formula & symmetry & case & functional & remark & result \\
\hline
ruthenium boride (Ru7B3) & P6_3mc & (10-11) face, terminated by 3 Ru over Ru2B2 and, on the other side, terminated by B over Ru and 4 Ru & r2SCAN & - & average surface energy 2.88 J/m2; mean tensile surface stress τ (in-plane average) 2.9 N/m \\
indium gallium zinc oxide (InGaZnO4) & P2/m & Mg–F complex (Mg(Zn)–F(i)), an ordered alloy & PBE0 & Mg_Zn–F_i can rearrange into a lower defect; F_i can rearrange into a lower defect & pair binding energy (energy cost of separating the pair) for Mg(Zn)[0] + F(i)[2+] -> (Mg(Zn)–F(i))[2+] 0.29 eV; pair binding energy (energy cost of separating the pair) for Mg(Zn)[0] + F(i)[0] -> (Mg(Zn)–F(i))[0] 0.31 eV; pair binding energy (energy cost of separating the pair) for Mg(Zn)[0] + F(i)[-] -> (Mg(Zn)–F(i))[-] 0.32 eV \\
Hf0.762Y0.238NiAl & P-62m & configurationally random alloy & r2SCAN & - & formation energy per atom -0.64 eV/atom \\
La3CuGeS7 & P6_3 & Ge vacancy defect (Vac(Ge)), in the growth that favours it most & r2SCAN with HSE06 band edges & - & formation energy for E_F in the middle of the band gap 2.11 eV \\
Zn2SiO4 & I-42d & Si vacancy defect (Vac(Si)) & r2SCAN with HSE06 band edges & further charges may be stable & full width at half maximum of the emission band at 300 K for electron capture at charge +1 0.68 eV \\
cinnabar (HgS) & P3_221 & N atom occupying a S lattice site (N(S)) & r2SCAN+rVV10 with HSE06 band edges & - & unpaired-electron count n_unp at a net charge of +2 1; unpaired-electron count n_unp at a net charge of +1 0.00; unpaired-electron count n_unp at a net charge of 0 1; unpaired-electron count n_unp at a net charge of -1 0.00 \\
arsenopyrite-type RhP2 (0 1 0) & P2_1/c & terminated by P over Rh & r2SCAN & - & γ_surf 1.60 J/m2 \\
wolframite-type MgWO4 (1 1 0) & P2/c & terminated by O over O, from the bulk band edges & HSE06 & - & EA 4.72 eV \\